DFT results

PBEsol run on Ni4In3Si3 (Pm, monoclinic) finished: average DOS within approximately ±0.2 eV of the Fermi level = 0.436 states/eV per atom